DFT results

| Crystal | Space group | Functional | Electron effective mass m* [m₀] |
|---|---|---|---|
| Fr$_2$TeS$_2$ | Cmc2$_1$ | DFT-r2SCAN | 0.59 |
| H$_2$Al$_2$TeSeO$_{10}$ | C2 | DFT-PBEsol | 0.54 |
| CsKMnCl4Br2 | I-4m2 | DFT-r2SCAN | 0.69 |
| BaCF | C2/m | PBEsol+D3 | 0.88 |